Calculated properties

1. KNaTeO3·3H2O [P31c], (10-10) facet, outermost layer 2 O, subsurface H, from the bulk band edges: r2SCAN ionization energy 5.26 eV